SrAg6P2 [P4/mmm] by r²SCAN -> Sr 4d projected DOS at the Fermi level (states/eV per Sr atom) 0.35, Ag 4d projected DOS at the Fermi level (states/eV per Ag atom) 0.059, P 3p projected DOS at the Fermi level (states/eV per P atom) 0.44